Calculated properties

Al$_{3}$Cu$_{2}$Sc [#191], neutral antisite scandium on the copper sublattice ($\mathrm{Sc_{Cu}}$), 36-atom supercell | AM05 | density of states within about 0.4 eV of the Fermi level: 0.414 states/eV per atom
GaNb$_{2}$N(11-20) [#194], d$_{slab}$ = 7.8 Å | HSEsol | work function: 3.7 eV
Os$_{2}$WMo$_{3}$Te$_{8}$ [#1] | PBEsol+U (remark: doubtful: it includes the strain energy of another functional's geometry) | energy of mixing from Mo2OsTe4 and W2OsTe4 in the P-1 structure: -4.719 meV/atom
Ag$_{2}$Ca$_{3}$F$_{8}$ [#10] | r2SCAN+D3(BJ)-ATM | volume: 18 Å³ per atom
ordered In$_{0.5}$Ga$_{0.5}$S(010) [#11], d$_{slab}$ = 11.0 Å | HSE | mean distance to the nearest neighbour: 2.355 Å | distance between the film's outermost nuclei: 10.01 Å | shortest distance between two atoms: 2.143 Å
B20 NiSi(001), d$_{slab}$ = 11.2 Å | r²SCAN | work function: 4.8 eV [experiment: NiSi (Pnma): work function 4.82 eV]
AlAgCoTi(110) [#99], d$_{slab}$ = 4.0 Å | r²SCAN | mean distance to the nearest neighbour: 2.444 Å | distance between the film's outermost nuclei: 2.358 Å | shortest distance between two atoms: 2.284 Å
1T-HfS$_{2}$, copper replacing hafnium ($\mathrm{Cu_{Hf}}$), 1-in-9 replacement | PET-OMat-S (machine-learned potential) (remark: doubtful: it includes the strain energy of another functional's geometry) | substitution energy: 6.6 eV
Ru$_{2}$MnTa$_{3}$, (110) slab, around 9 angstroms thick, outermost manganese swapped out for iron | TASK | work function: 4.3 eV
Ag5Cu2 [R-3m], (11-20) surface, 7.0 Å film | PET-OMat-S (machine-learned potential) | surface energy: 0.9 J/m²
Mg$_{4}$Ca$_{3}$(110) [#139], d$_{slab}$ = 7.9 Å | r²SCAN | work function: 3.2 eV
Fr5CuO2Po [P4/mmm], Cl substituting for Po, 1 in 4 | HSE (remark: doubtful: it includes the strain energy of another functional's geometry) | substitution energy: -0.4 eV
Ga$_{2}$InAsSb$_{2}$(010) [#44], d$_{slab}$ = 12.9 Å | r²SCAN | surface energy: 0.5 J/m²
Pd$_{2}$Ca$_{3}$As$_{4}$ [#12] | r²SCAN | density of states within about 0.2 eV of the Fermi level: 0.318 states/eV per atom
Al$_{3}$As$_{2}$Sb [#31] | r2SCAN+rVV10 | computed band gap: 0.9 eV
Ir$_{6}$Y$_{2}$B [#225] | r²SCAN | volume: 15 Å³ per atom
SnCu$_{5}$As [#123] | HSE | density of states within about 0.4 eV of the Fermi level: 0.211 states/eV per atom
Sn$_{6}$AuCo [#148], silver replacing gold ($\mathrm{Ag_{Au}}$), 1-in-4 replacement | LDA (remark: doubtful: it includes the strain energy of another functional's geometry) | substitution energy: 0.5 eV
InNi$_{2}$CoSb(11-20) [#187], d$_{slab}$ = 8.2 Å | HSE (remark: doubtful) | work function: 4.3 eV
Ag$_{4}$Au, (001) slab, ~10 Å thick ({100} of the parent cubic lattice), outermost Ag replaced by Cu | HSE12+SOC | density of states within about 0.2 eV of the Fermi level: 0.207 states/eV per atom
CrLi$_{2}$NaO$_{4}$ [#121] | mTASK | computed widest gap near the Fermi level: 2.440 eV | computed gap between filled and empty levels: 0.440 eV
Sn$_{4}$VS$_{3}$Se$_{7}$ [#156], bismuth replacing tin ($\mathrm{Bi_{Sn}}$) (site 2 of 4), 1-in-12 replacement | PBEsol+DMFT | largest lasting moment of a d shell in the paramagnet: 1.857 μB | largest instantaneous moment of a d shell: 2.352 μB
Ni$_{2}$ScSb(10-10) [#194], d$_{slab}$ = 7.2 Å | EV93 | work function: 3.2 eV
FeAsO$_{4}$ [#2], neutral lithium interstitial ($\mathrm{Li_{i}}$), pure-element reservoirs, 36-atom supercell | r2SCAN+rVV10 (remark: doubtful: it includes the strain energy of another functional's geometry) | defect formation energy: -2.8 eV
CaZnSn [F-43m] | GGA-PBEsol | Poisson's ratio (Hill average): 0.225 | longitudinal speed of sound in a polycrystal: 4.288 km/s | transverse speed of sound in a polycrystal: 2.555 km/s | elastic Debye temperature: 292.2 K
AgBi2Se3Cl [P21/m], (010) surface, 6.1 Å film | LDA | ionization potential: 5.6 eV
VZnAgO$_{4}$, (100) slab, slab thickness of about 8 Å | GGA-PBEsol | computed band gap: 2.0 eV
Hg$_{3}$CdSn$_{4}$S$_{8}$ [#164] | r²SCAN | energy of formation: -0.3 eV per atom
Al$_{4}$Cu$_{2}$Co, (100) slab, thickness t ≈ 12 Å (ordered-cell indices), Sn substitution at the outermost Al sites | HSEsol | computed band gap: 0.0 eV
Pd$_{9}$Ti$_{2}$Y [#123] | LDA | density of states within about 0.4 eV of the Fermi level: 0.351 states/eV per atom
Sc3PdAg2 [P4/mmm], neutral Pd-on-Sc antisite (14-fold site), 24-atom cell | BEEF-vdW | density of states within about 0.4 eV of the Fermi level: 0.914 states/eV per atom
GaSc$_{3}$Y$_{2}$N$_{6}$ [#12], neutral vacant scandium site ($\mathrm{Vac_{Sc}}$) (site 1 of 2), pure-element reservoirs, 36-atom supercell | MS0 (remark: doubtful: it includes the strain energy of another functional's geometry) | defect formation energy: 8.2 eV